With r2SCAN, we obtain for Nb6Co7 mu phase a N_4d(EF) of Nb in states/(eV·Nb atom) of 0.90 and a N_3d(EF) of Co in states/(eV·Co atom) of 0.73.

With r²SCAN+rVV10, we obtain for rhombohedral Ba2AsAt in R-3m a calculated min. direct gap of 1.47 eV, a calculated band-gap energy (incl. SOC) of 1.41 eV and a calculated smallest same-k valence-to-conduction gap with SOC of 1.41 eV.

With r2SCAN, we obtain for ScMgRuPt in F-43m an ωp of 6.26 eV, a vF,rms of 7.01 ×10⁵ m/s and a ρ0 × λ of 9.08 ×10⁻¹⁶ Ω m².

With HSE06, we obtain for monoclinic MnSi2O5 in C2/c a calculated min. direct gap of 5.42 eV.

With r2SCAN, we obtain for monoclinic Ca2SiO4 in C2/c a ΔE_hull of 57 meV atom⁻¹, a crystal binding energy relative to isolated atoms of 6.16 eV/atom and a calculated density of 3.15 g/cm³. In experiments on Ca2SiO4 (β, P21/c), the density is 3.27 g/cm³ (298 K).

Calculations on orthorhombic ordered Hf0.5Zr0.5Nb7 in Cmmm with r2SCAN yield an electronic density of states N(EF) with SO coupling of 1.41 per eV per atom and a cohesion energy calculated with SO coupling of 6.25 eV/atom.

With r2SCAN, we obtain for monoclinic CsPrP4O12 in P21 (remark: 4f levels left out) a calculated dE_g^dir/d ln V of -2.03 eV and a B of 48.3 GPa.

With r2SCAN, we obtain for orthorhombic CaFeB4 in Cmmm a relative change in magnetic moment per unit volumetric strain, (dM/M)/(dV/V) of 2.36 and a B of 179 GPa.

With r²SCAN+U, we obtain for monoclinic Ca2FePdO6 in P21/c an average QTAIM atomic volume of Ca of 11.1 Å³, an average QTAIM atomic volume of Fe of 7.0 Å³, an average QTAIM atomic volume of Pd of 10.7 Å³ and an average QTAIM atomic volume of O of 12.0 Å³.

With r²SCAN+rVV10, we obtain for monoclinic La6Bi5Se in C2/m a calculated VBM–CBM gap of 0.00 eV.

Calculations on YZn6Ga2 in P4/mmm with r2SCAN yield a 4p-projected electron count per Ga site in the occupied bands of 3.0 and a band center ε_4p − EF of occupied Ga states of -3.47 eV.

With r²SCAN+U, we obtain for monoclinic Rb2U3NpO12 in C2/m a 4p-projected electron count per Rb site in the occupied bands of 6.0, a Rb 4p-band center vs. VBM (occupied states) of -10.69 eV, a 6d-projected electron count per U site in the occupied bands of 1.6, a U 6d-band center vs. VBM (occupied states) of -4.06 eV, a 5f-projected electron count per U site in the occupied bands of 2.4 and a U 5f-band center vs. VBM (occupied states) of -2.46 eV.

Calculations on SrNiZn2Ga in P4/mmm with r2SCAN yield a shortest Ni–Ga bond length of 2.28 Å, a shortest Ni–Zn bond length of 2.33 Å and a shortest Sr–Zn bond length of 3.26 Å.

With r2SCAN, we obtain for tetragonal ordered Mg0.5Zn0.5Au in P4/mmm a shortest Au–Zn bond length of 2.78 Å and a shortest Mg–Au bond length of 2.78 Å.

Calculations on Cs2Pd3(P2O7)2 in Cmc21 with r²SCAN shifted to the HSE06 gap yield a direct absorption onset at α = 1 μm⁻¹ of 3.64 eV, a calculated optical absorption onset relative to Eg of 0.05 eV, a direct absorption onset at α = 10 μm⁻¹ of 4.03 eV, an absorption coefficient at 589 nm from direct transitions of 0.00 per μm and an ideal solar cell efficiency η (thickness L = 0.5 μm, direct absorption) of 0.7 %.

With r2SCAN, we obtain for cubic Mg2Ni6B in Fm-3m a volume of 11.2 Å^3/atom.